Q: What does PBEsol give for ZnRu3Si2 (space group P4/mmm, No. 123) (at 9 GPa)?
A: The calculated band gap is 0.00 eV.

Task: estimate the LDA result for CuKF6 (space group R-3, No. 148) (remark: without LO-TO splitting).
Answer: highest-frequency Γ mode without LO–TO splitting 629 1/cm

Task: estimate the r2SCAN result for In7GaAs4P4 (space group Pm).
Answer: ⟨d⟩ from the P site to its 4 NNs 2.549 Å

Task: estimate the r2SCAN result for Zr3PtS6Se2 (space group R-3m, No. 166).
Answer: volume 23.4 Å³ per atom

Task: estimate the PBEsol result for AlCd2Cu5 (space group I4/mmm, No. 139).
Answer: C33 148.2 GPa, C44 83.81 GPa, Poisson's ratio (Hill) 0.342, v_L (polycrystal) 4.613 km s⁻¹, polycrystalline shear wave velocity 2.259 km s⁻¹ and θ_D from the mean sound velocity 315.9 K

Task: estimate the vdW-DF result for SnSiO3 (space group Cmcm, No. 63) (remark: doubtful: it relaxed to a cell whose proportions differ from the given one's by over 8%).
Answer: volume 12.1 Å³ per atom

Q: What does MS-PBEl give for Mo3VS8 (space group P63/mmc)?
A: The electronic density of states near the Fermi level (within about 0.4 eV) is 0.325 states/eV per atom.

Task: estimate the MEAM (force field) result for Co3Fe2Mn (space group C2/m, No. 12).
Answer: G_VRH 61.17 GPa, isotropic Young's modulus in the Voigt–Reuss–Hill (VRH) scheme 166.2 GPa, Poisson's ratio (Hill) 0.358, v_L (polycrystal) 5.766 km s⁻¹, polycrystalline shear wave velocity 2.708 km s⁻¹ and θ_D from the mean sound velocity 403.3 K

Q: What does HSE06 give for AgAu8 (space group I4/mmm, No. 139) (+1% [110] uniaxial strain) (remark: doubtful)?
A: The electronic density of states near the Fermi level (within about 0.2 eV) is 0.242 states/eV per atom.

Task: estimate the r2SCAN result for Ta2O5 (space group Pnma, No. 62).
Answer: crystal density 7.496 g/cm^3, ⟨d_NN⟩ 1.945 Å, unit-cell parameter a 10.32 Å and b lattice parameter 3.809 Å
When Ta2O5 (phase not stated) is measured, the density is 8.2 g/cm³ (given as specific gravity).

Q: What does PBEsol give for MgSb2O6 (space group P-421m)?
A: The bulk elastic modulus is 160 GPa.

Task: estimate the PBEsol+DMFT result for Zn4Co3 (space group R-3m, No. 166) (constrained to the Ir3Zn4 lattice) (remark: doubtful: a control may not isolate what it is meant to, or may not be quite as described).
Answer: largest local d moment surviving at long times in the paramagnet 0.728 Bohr magnetons, largest unscreened (instantaneous) d-shell local moment 1.507 Bohr magnetons and quasiparticle mass enhancement 1/Z 2.221

Q: What does r2SCAN give for Ge2SnC2 (space group C2/m, No. 12)?
A: The formation energy from the elements is 0.71 eV/atom.

Task: estimate the PBEsol result for ordered InP0.2As0.8 (space group Imm2, No. 44).
Answer: volume 27.5 Å³ per atom

Q: What does r2SCAN give for InTlF6 (space group R-3, No. 148)?
A: The volume is 15.0 Å³ per atom.

Q: What does CHGNet 0.3.0 (machine-learned potential) give for NpBr3 (space group P63/m, No. 176) (+2.4% biaxial strain in (0001), no Poisson relaxation) (remark: doubtful: it relaxed to a cell whose proportions differ from the given one's by over 8%)?
A: The strain-induced change in total energy is 1.960 meV per atom and the mean in-plane stress σ_∥ (positive = tensile) is 0.344 GPa.